- LaMn2Ga2 [I4/mmm]: hybrid DFT (HSE06) (remark: not the ground state) net magnetic moment μ 1.73 μ_B/atom
- Pt2Mo-type MoNi2 [Immm]: DFT-PBEsol shear sound speed (polycrystalline) 3.256 km/s, Debye characteristic temperature from elastic data 475.7 K
- Al1 Au4 Sc1 [F-43m]: DFT-PBEsol lowest ω_opt(Γ) (< 0 if imaginary) -66.48 1/cm
- Be1 Cd1 Ge1 O1 S3 [P1], -1% biaxial strain in the (010) plane: DFT-PBEsol static relative permittivity 10.1
- C1 Pb1 Si1 [P-3m1]: PET-OMat-S (machine-learned potential) (remark: doubtful: the cell is unstable against strain in DFT) C11 70.21 GPa, C12 33.09 GPa, C13 21.29 GPa, C33 66.26 GPa, C44 -15.22 GPa
- ordered Zr0.25Ti1.75N [Imm2]: DFT (r2SCAN) avg. distance from Ti to its 3 NNs 2.086 Å
- AgIn3As2S2 [P-4m2], at 4.5 GPa: optPBE-vdW volume 25.7 Å^3/atom
- Ba1 La1 Si2 Zn2 [P-3m1]: DFT (r2SCAN) formation energy -0.60 eV atom⁻¹
- Ba1 Pt1 Zn1 [P6_3/mmc]: DFT-PBEsol (remark: without LO-TO splitting) highest Γ-point phonon frequency 182 1/cm
- Cd1 O6 Sn1 Zn3 [R3m]: DFT-PBEsol C44 31.35 GPa, Poisson's ratio (Voigt–Reuss–Hill average) 0.391, aggregate compressional wave velocity V_P 5.367 km/s, shear sound speed (polycrystalline) 2.273 km/s, Debye characteristic temperature from elastic data 329.2 K
- Cd1 Li1 Pt1 Ta1 [F-43m]: PET-OMat-S (machine-learned potential) aggregate compressional wave velocity V_P 4.213 km/s, shear sound speed (polycrystalline) 2.154 km/s, Debye characteristic temperature from elastic data 284.0 K
- Au1 Nb2 Pt1 [P4/mmm]: DFT-PBEsol formation energy -0.40 eV atom⁻¹
- InAl2PAs2 [P3m1]: DFT-PBEsol volume 23.7 Å^3/atom
- Ba1 Cu2 Sc1 Si2 [P-3m1]: HISS DOS near E_F (about ±0.2 eV) 0.289 states/eV per atom
- MAX-phase Hf2AlC: HSE03 volume 16.6 Å^3/atom
- La1 P1 Ru1 [P6_3/mmc]: SevenNet-0 (machine-learned potential) (remark: without LO-TO splitting) highest Γ-point phonon frequency 259 1/cm
- Al1 Ir1 O4 [I4_1md]: DFT-PBEsol calculated band gap 0.00 eV
- Ni2 Si2 Zr1 [I4/mmm], +0.75% uniaxial strain along [001]: MS1 calculated band gap 0.00 eV
- Ag2 Ga2 S3 Te1 [C2], -0.75% biaxial strain in the (010) plane: PET-OMat-S (machine-learned potential) energy relative to the unstrained structure 0.447 meV/atom, average in-plane stress (tensile positive) -0.416 GPa
- ordered Ge0.375Si0.625 [R3m], -1.6% uniaxial strain along [0001]: GFN1-xTB (tight binding) volume 22.6 Å^3/atom
- In2Al3As3P2 [Imm2], at 4 GPa: r2SCAN+D3(BJ) calculated lowest direct band-gap energy E_dir 1.565 eV
- BeMgSe2 [I-42d]: HLE17 calculated band gap 4.06 eV
- Hf1 Pt2 Sc2 [P-3m1]: PET-MAD-S 1.6 (machine-learned potential) C44 58.20 GPa, Poisson's ratio (Voigt–Reuss–Hill average) 0.327, aggregate compressional wave velocity V_P 4.223 km/s, shear sound speed (polycrystalline) 2.142 km/s, Debye characteristic temperature from elastic data 261.7 K
- Bi1 Mn2 [P4/nmm]: hybrid DFT (HSE06) (remark: not the ground state) volume 22.3 Å^3/atom